Calculated properties

gaseous Rh(NH2) (name: amidorhodium) was studied in binary-encounter-Bethe (BEB) theory on G0W0 levels//ωB97X-D3(BJ) (remark: not checked against measurements), where its peak total electron-impact ionization cross section equals 11.5 Å² and its electron energy at the peak of the ionization cross section equals 70 eV.
Within r2SCAN ΔSCF on r2SCAN+rVV10 geometries, a surface W atom (bonded to 10 W, and to N of the adsorbate; 0.1 Å above the adsorbate-free surface's top heavy atom) beside intact adsorbed trimethyl(pyrrolidino)silane on bare W(110) (coverage 0.88 per nm²) (remark: its lab check passed, but had no case like this) is found to have a core-level W 4f7/2 binding energy (from the Fermi level, calibrated to one measured line) of 31.35 eV, a core-level W 4f7/2 binding-energy shift (relative to the substrate's own line) of -0.05 eV, an initial-state part of the W 4f7/2 shift (relative to the substrate's own line) of 0.14 eV and a final-state (screening) part of the W 4f7/2 shift (relative to the substrate's own line) of -0.19 eV.
a single Pb atom adsorbed on the pristine β-Mo2N(001) surface was studied in r2SCAN+rVV10 (remark: this method missed its lab check on metal adatoms; the slab's magnetism may be an artefact), where its adsorption energy from the free atom (negative if bound) equals -3.951 eV.
Within HSE06, As on Sn's site in free-standing monolayer 1T-SnSe2 (remark: such sites, shapes and spins missed their lab check) is found to have a net spin moment (charge +1) of 0.0 μB, a distance from the As atom to its nearest neighbour, Se (charge +1) of 2.44 Å, a Bader charge of the As atom (charge +1) of 0.69 e, a net spin moment (charge 0) of 1 μB, a distance from the As atom to its nearest neighbour, Se (charge 0) of 2.63 Å and a Bader charge of the As atom (charge 0) of 0.74 e.
Within BEEF-vdW + harmonic transition-state theory on rescaled rev-vdW-DF2 geometries and vibrations, outward diffusion of N at the Cu(110) surface (1.8 N atoms/nm², from its most stable site up to 2.15 Å deep to that on the surface) (remark: the same calculation in rev-vdW-DF2 missed its lab check; a host atom moved far off its site) is found to have a log10 of the rate constant in s⁻¹ (200 °C) of 12.4, a log10 of the rate constant in s⁻¹ (300 °C) of 12.5 and a log10 of the rate constant in s⁻¹ (400 °C) of 12.6.
aniline adsorbed on AlN(10-10), with one OH on each top Al and one H on each top N (1.08 intact molecules per nm²) was studied in HSE06-D3//r2SCAN+rVV10 (remark: not checked against measurements; the surface is metastable, as it has a lower form), where its adsorption energy (negative if bound) equals -0.78 eV.
Within HSE06, N on O's site next to Zr on Hf's site in monoclinic HfO2 [P21/c] (charge +2, spin 1/2, on the O site with 3 Hf at a mean 2.08 Å, about C1 symmetry, nucleus: Hf with 6 O at 2.05 to 2.23 Å and 1 N at 2.24 Å, 2.24 Å from the atom with the most spin) is found to have a net spin on the atom (in its Voronoi cell) of -0.005 electrons and a net d spin on the atom (in its PAW sphere) of -0.006 electrons.
Within r2SCAN, hydrogen interstitial (H_i) in a-In-Ga-Sn-O with In:Ga:Sn = 4:1:1 (155-atom supercell, sample 3, E_F at the CBM, referenced to ½H2) (remark: a learned potential made the glass; the activation energy is too high, to judge by measurements on In-Ga-Zn oxides; the highest saddle's energy is only estimated) is found to have a lowest formation energy plus long-range migration barrier (charge +1) of -0.28 eV.
Ni_Ir at the Σ3 (111)[1-10] STGB in CsCl-type IrAl (one segregated atom for every 0.62 nm² of boundary) was studied in RPBE (remark: not checked against measurements; the fracture surfaces are metastable), where its Rice-Wang change in the work of separation per solute atom (negative if embrittling) (solute at its most stable site on either fracture surface) equals -0.72 eV.
Within r2SCAN, an O atom (bonded to 1 In and 3 Ga; 2.36 Å from the defect) at an O vacancy (charge 0; the missing O was bonded to 1 In, 1 Ga and 2 Zn; nearest metals Zn at 1.7 Å, In at 1.7 Å, Zn at 1.8 Å, Ga at 2.4 Å and Ga at 3.6 Å) in amorphous InGaZnO_x (In/Ga/Zn molar ratio 1/4/1) (remark: not checked against measurements; a learned potential made the glass; with the core hole its sign may differ) is found to have an initial-state O 1s binding-energy shift (relative to its element's mean in the defect-free film) of 0.04 eV and an initial-state O 1s binding-energy shift (relative to the same atom without the defect) of 0.12 eV.
Within transition-state theory on r2SCAN+rVV10, a single Al adatom on monolayer h-BN under 1.5% of biaxial tension (remark: this method missed its lab check on barriers; only a scale, as the barrier is under 3 kT) is found to have a rate per path of hopping in the easiest direction (25 °C) of 5.4e+11 s⁻¹, a rate per path of hopping in the easiest direction (100 °C) of 7.4e+11 s⁻¹, a rate per path of hopping in the easiest direction (250 °C) of 1.1e+12 s⁻¹ and a rate per path of hopping in the easiest direction (400 °C) of 1.3e+12 s⁻¹.
Within ωB97X-D3(BJ), gaseous Mo(CO)5(SMe2)⁻ (doublet, in loosely held pieces, anion of: pentacarbonyl(dimethyl sulfide)molybdenum) is found to have a Hirshfeld charge on the Mo atom of 0.13 e and a Hirshfeld spin population on the Mo atom of 0.31.
The reaction Ba* + 2 F* + 2 HI(g) → Ba vacancy + BaI2(g) + 2 HF(g) at a top Ba atom (originally bonded to 7 F) on (111) surface of BaF2 (in-plane supercell area: 1.48 nm2) was studied in rev-vdW-DF2//r2SCAN+rVV10 (remark: r2SCAN+rVV10 missed its lab check on which materials etch), where its overall reaction energy per atom removed equals 5.08 eV.
Within rev-vdW-DF2, the band of the Si-N stretch of NH2 bonded to Si (one mode per cell) at the reacting site after the step NH3(g) → NH2* + H* (at the two atoms of one dimer (bare Si and bare Si)) on clean Si(001)-2×1 (2.4 nm² cell) (remark: not checked against measurements; the product may have lower forms) is found to have an infrared intensity (per cell, field normal to the surface) of 12 km/mol.
the gas-phase reaction MoCp2 + C6H5OH → MoH(OC6H5)Cp2 (second reactant: a molecular model of a phenolic hydroxyl; surface modeled: an oxidised carbon mask, or a resist) was studied in transition-state theory with Eckart tunneling on r2SCAN-D4//ωB97X-D3(BJ) (remark: not checked against measurements; needs a change of spin, so may be far slower; another path, which needs no crossing of spins, may set the rate), where its log10 of the rate constant in cm³ molecule⁻¹ s⁻¹ (100 °C, singlet path, high-pressure limit) equals -18.5, its log10 of the rate constant in cm³ molecule⁻¹ s⁻¹ (200 °C, singlet path, high-pressure limit) equals -18.1, its log10 of the rate constant in cm³ molecule⁻¹ s⁻¹ (300 °C, singlet path, high-pressure limit) equals -17.7 and its log10 of the rate constant in cm³ molecule⁻¹ s⁻¹ (400 °C, singlet path, high-pressure limit) equals -17.4.
Cleavage through a sheet of Te on Ir sites in the (111) plane of iridium [Fm-3m] (Γ_Te = 3.91 nm⁻² (1 per 4 primitive 2D cells), cell charge q = 0, cleaved between atomic planes spaced by 2.22 Å) was studied in r2SCAN+rVV10 on r2SCAN geometries (remark: not checked against measurements), where its relaxed work of separation (both faces together) equals 3.79 J/m².
a free-standing (001) film of 6 cation layers cut from β (C2/m) Ga2O3 (indexed on a 12.2 × 3.0 × 5.8 Å cell, at -2% biaxial strain, bare) was studied in one-shot HSE06 on r2SCAN+rVV10 orbitals and geometries (remark: not checked against measurements), where its surface energy (mean of both faces, relative to the equally strained crystal) equals 1.43 J/m² and its energy relative to the bulk β (C2/m) phase without strain equals 294.2 meV per cation.
One impact of a neutral 35 eV Ar atom on Mo(110) covered by a half-monolayer O adlayer in threefold hollows, (2×1) periodicity (θ_in = 0°, aimed 0.1 Å from the topmost atom, here O, along a line 0.10 Å from O 1.1 Å above the top and 1.65 Å from Mo in the top level, surface at 0 K, at peak projectile force) was studied in r2SCAN molecular dynamics (remark: one trajectory, not a mean), where its force on the projectile equals 29.5 eV/Å, its distance from the projectile to the nearest O atom equals 1.42 Å, its depth of the projectile (below the host's highest atom, negative above it) equals -1.90 Å and its kinetic energy of the projectile equals 9.00 eV.
Within harmonic transition-state theory on RPBE//rev-vdW-DF2, the reaction SiH4* → SiH3* + H* on Co/Si-terminated CoSi(100) precovered with 3.4 CH2CHCH2 per nm² (1.17 nm² cell) (remark: the layer rearranges into a higher form than its reference, and a lower one may exist) is found to have a log10 of the backward rate constant in s⁻¹ (300 °C, per site at unit coverages) of 11.6 and a log10 of the reaction probability per collision from the gas (300 °C, if the layer doesn't block it) of -5.8.
In at the P site near the interface of pseudomorphic In0.5Ga0.5As on an InP(001) substrate (depth 8.1 Å in InP from interface 1, 4 In nearest neighbours) was studied in TASK (remark: one site in one model; shallow levels aren't counted), where its stable charge with the Fermi level at the VBM of In0.5Ga0.5As equals 1 e and its stable charge with the Fermi level at the CBM of In0.5Ga0.5As equals -1 e.
A surface O atom (bonded to H and Al, and to Mo of the adsorbate; 0.6 Å below the adsorbate-free surface's top heavy atom) beside reacted Mo(NtBu)2(NMe2)2 (turned into C12H31MoN4 (with H from the slab, on O)) on amorphous Al2O3 surface with OH at an areal density of 7.2 nm⁻² (coverage 0.45 × 10¹⁴ cm⁻²) was studied in r2SCAN ΔSCF on r2SCAN+rVV10 geometries (remark: its lab check passed, but had no case like this; one small patch, and a learned potential made the glass; the surface is metastable, as it has a lower form; other products may be lower), where its core-level O 1s binding energy (from the vacuum level of the adsorbate-free surface, calibrated to one measured line) equals 536.95 eV, its core-level O 1s binding-energy shift (relative to the substrate's own line) equals 0.92 eV, its initial-state part of the O 1s shift (relative to the substrate's own line) equals 0.69 eV and its final-state (screening) part of the O 1s shift (relative to the substrate's own line) equals 0.23 eV.
Within rev-vdW-DF2//r2SCAN+rVV10, the etch step (*P)2(*PCl)GaCl → the surface without it + GaCl(g) (GaCl leaving; once the site has reacted with 1 Cl2) on pristine GaP(110) surface (in-plane supercell area: 1.25 nm2) (remark: not checked against measurements) is found to have a reaction energy (to the separated products) of 2.41 eV and a desorption energy of the gaseous product of 0.99 eV.
Within HSE06 on r2SCAN geometries, an In atom (bonded to 5 O at 2.04 to 2.44 Å) in amorphous In-Ga-O with In:Ga = 3:1 (non-defective cell, melt-quench realization 8) (remark: such values missed their lab check, which had only other elements; a learned potential made the glass) is found to have a quadrupole coupling C_Q of ¹¹⁵In of 234 MHz.
The reaction Si-O + HCl → Si-Cl + H-O of one molecule with one Si-O bond in HfSiO4 with an amorphous structure (one representative site: d(Si–O) = 1.65 Å, attacked Si neighbors 4 O, leaving O neighbors 1 Si + 2 Hf, ∠Si–O–X = 95°, 127° from this bond) was studied in PBE0-D3(BJ) on r2SCAN+rVV10 geometries (remark: the same calculation in r2SCAN+rVV10 missed its lab check on reaction energies; a learned potential made the glass; other bonds change too; the search is unsure in glasses with a metal; the molecule splits at another bond first), where its reaction energy (from the free gas and the empty glass, negative if favourable) equals 1.02 eV.
Within r2SCAN+rVV10, As substituting for Se in free-standing monolayer GaSe is found to have a most stable charge with Fermi level in mid gap of -1 e.
Li on Al's site in GaAl7N8 [Cm] (an ordered alloy, on the 2a site with 4 N neighbours at a mean 1.90 Å) was studied in HSE06, where its distance from the Li atom to its nearest neighbour, N (charge +1) equals 1.87 Å, its displacement of the Li atom from the lattice site (charge +1) equals 0.12 Å, its distance from the Li atom to its nearest neighbour, N (charge 0) equals 1.89 Å, its displacement of the Li atom from the lattice site (charge 0) equals 0.21 Å, its distance from the Li atom to its nearest neighbour, N (charge -1) equals 1.96 Å and its displacement of the Li atom from the lattice site (charge -1) equals 0.21 Å.
Within ωB97M-V//ωB97X-D3(BJ), the reactant complex of the gas-phase ligand exchange SnH3Cl + BH3 → SnH4 + BH2Cl (singlet) (remark: not checked against measurements) is found to have an enthalpy at 298 K relative to the separated reactants of -56.1 kJ/mol.
the second transition state in the aqueous cleavage of the Si-H bond of Si(SiH3)3-H (a cluster model of silicon) by HF2⁻ (no further explicit waters, etchant at 1 mol/L, associative path; at this point: Si-H breaks and H transfer) was studied in B3LYP-D4/C-PCM, where its Si-H distance (bond to the leaving group) equals 2.096 Å and its magnitude of the imaginary frequency equals 110 cm-1.
Within HSE06, a S_Ge-Al_Ge pair in diamond-cubic germanium (total magnetization (μB): 1 for q = 0, 0 for q = -1) (remark: it has rearranged away from the named sites) is found to have a mass-weighted displacement ΔQ between the charge states (0/-1) of 6.73 amu^½ Å and a largest displacement of an atom between the charge states (0/-1) of 0.82 Å.
Within r2SCAN, interstitial V in amorphous Ti35Al15N50 (geometry-optimized from the largest cavities, site average) (remark: a learned potential made the glass) is found to have a Bader charge of V (at the easiest hop's saddle) of 1.21 e, a Bader volume of V (at the easiest hop's saddle) of 10.7 Å³, a magnetic moment of V (at the easiest hop's saddle) of 1.80 μB and a distance from V to its nearest atom (at the easiest hop's saddle) of 1.99 Å.
Within ωB97M-V/C-PCM//B3LYP-D4, the Si–Ge bond oxidation reaction between Si(GeH3)2(OH)-GeH3 (cluster representation of SiGe) and the aqueous H2O2/HCl system (extra explicit H2O: 3, etchant: 1 M and preassociated, oxidation: multistep) (remark: this method missed its lab check; the change with temperature is unreliable; a structure keeps a stray imaginary mode; ωB97M-V's barriers for Ge and SiGe are far above those from measured etch rates) is found to have a log10 of the Eyring rate per bond in s⁻¹ (80 °C, 1 mol/L of preassociated etchant) of -3.5.
Within r2SCAN+rVV10, a shorted capacitor of wurtzite ZnO (0001) between N-ended ZrN(111) electrodes (8 cation planes thick, rock-salt ZrN strained to fit the film, abrupt single-domain model, planes counted from the interface that the polarization points away from) (remark: not checked against measurements) is found to have a density of states at the Fermi level in cation plane 7 of 0.0011 per eV per cation and a density of states at the Fermi level in cation plane 8 of 0.011 per eV per cation.